Simulation summary

crystal	symmetry	system	theory	remark	formation energy [eV]
rhombohedral ScTl2InBr6	R3	neutral Tl vacancy (site 2 of 2), 30-atom cell, from the pure elements	DFT-HSE06	doubtful: it includes the strain energy of another functional's geometry	1.89
orthorhombic Cs2PdH2	Pnnm	neutral Pd vacancy, 30-atom cell, from the pure elements	DFT-r2SCAN	-	1.01
tetragonal Y2AuCu4Ga3	P-4m2	neutral Ga vacancy (5-fold site), 30-atom cell, from the pure elements	DFT-PBEsol	-	1.35
SrYPt2P2	P-3m1	neutral B interstitial, 24-atom cell, from the pure elements	r2SCAN+SOC	doubtful: it includes the strain energy of another functional's geometry	1.77
Tl2SnO3	Pnma	neutral Li interstitial, 48-atom cell, from the pure elements	DFT-r2SCAN	-	-0.61
orthorhombic ordered W0.25Mo1.75N	Pmm2	neutral Mo vacancy (site 4 of 7), 24-atom cell, from the pure elements	DFT-PBEsol	-	1.51
trigonal Ni3AuInBi	P3m1	neutral Ni vacancy (next to 3 Au, 3 Bi, 2 In and 6 Ni), 36-atom cell, from the pure elements	r2SCAN+rVV10	-	-0.75
tetragonal Hf2FePtSb2	I-42d	neutral Pt-on-Sb antisite defect, 24-atom cell, from the pure elements	r2SCAN+rVV10	-	1.61
rhombohedral Mg4Ag3Ge	R-3m	neutral Mg vacancy (14-fold site), 32-atom cell, from the pure elements	PET-OMAD-S (machine-learned potential)	-	1.06
hafnium indium carbide MAX phase	-	neutral interstitial C, 32-atom cell, from the pure elements	DFT-r2SCAN	-	2.65
triclinic Mg10LaPd2	P-1	neutral Mg vacancy (8-fold site), 26-atom cell, from the pure elements	DFT-PBEsol	doubtful: it relaxed to a cell whose proportions differ from the given one's by over 8%	0.70
orthorhombic W3Ru3Pt2	Pmmm	neutral Pt-on-W antisite defect (next to 4 Pt, 4 Ru and 4 W), 32-atom cell, from the pure elements	DFT-HSE06	doubtful: it includes the strain energy of another functional's geometry	-0.21